First-principles data

KBaScGe2O7 (Cc); an optimally tuned hybrid (PBE-based, with a spin-orbit correction); theoretical excess of the least direct gap over the band gap, by the optimally tuned hybrid 0.00 eV
Ca3Bi2Cl12 (calcium bismuth chloride) (P312, no. 149); an optimally tuned hybrid (PBE-based, with a spin-orbit correction); theoretical excess of the least direct gap over the band gap, by the optimally tuned hybrid 0.08 eV
Li2BaSiSe4 (I-42m, no. 121); an optimally tuned hybrid (PBE-based, with a spin-orbit correction); theoretical excess of the least direct gap over the band gap, by the optimally tuned hybrid 0.00 eV
Zn2Ga2S5 (zinc gallium sulfide) (P-4, no. 81); an optimally tuned hybrid (PBE-based, with a spin-orbit correction); theoretical excess of the least direct gap over the band gap, by the optimally tuned hybrid 0.00 eV
chalcopyrite LiInTe2; an optimally tuned hybrid (PBE-based, with a spin-orbit correction); theoretical excess of the least direct gap over the band gap, by the optimally tuned hybrid 0.00 eV
perovskite KMgF3 (Pm-3m); an optimally tuned hybrid (PBE-based); theoretical excess of the least direct gap over the band gap, by the optimally tuned hybrid 0.29 eV; tuned share of exact exchange at short range 46.5 %; spread of the Wannier function that it's tuned on 0.65 Å²
trigonal Li2ZrF6; an optimally tuned hybrid (PBE-based, with a spin-orbit correction); theoretical excess of the least direct gap over the band gap, by the optimally tuned hybrid 0.11 eV
V2O3(SeO4)2 (C2/c); an optimally tuned hybrid (PBE-based, with a spin-orbit correction); theoretical excess of the least direct gap over the band gap, by the optimally tuned hybrid 0.00 eV
TlAlO2 (thallium aluminum oxide) (R32, no. 155); an optimally tuned hybrid (PBE-based, with a spin-orbit correction); theoretical excess of the least direct gap over the band gap, by the optimally tuned hybrid 0.31 eV
K2CdGeO4 (I-4, no. 82); an optimally tuned hybrid (PBE-based, with a spin-orbit correction); theoretical excess of the least direct gap over the band gap, by the optimally tuned hybrid 0.00 eV
Cs4IBr3 (P4/mmm, no. 123); an optimally tuned hybrid (PBE-based, with a spin-orbit correction); theoretical excess of the least direct gap over the band gap, by the optimally tuned hybrid 0.00 eV
Na3BO3 (P2_1/c, no. 14); an optimally tuned hybrid (PBE-based); theoretical excess of the least direct gap over the band gap, by the optimally tuned hybrid 0.04 eV; tuned share of exact exchange at short range 40.2 %; spread of the Wannier function that it's tuned on 3.25 Å²